Simulation summary

initially clean monoclinic ZrO₂(-111) with 0.8 HBr per nm² adsorbed, 1.33 nm² surface cell by r²SCAN+rVV10 (remark: from a provisional projection) → bond-averaged Br-Zr ICOHP for added Br atoms with Zr coordination number 1 -2.94 eV, ICOBI_avg (Br–Zr) for added Br with 1 Br–Zr bonds 0.53